r2SCAN+rVV10 gives a freestanding sheet of GeBiSbTe4 in R3m, No. 160 (2 layers) (remark: doubtful) an electron affinity χ of 5.23 eV.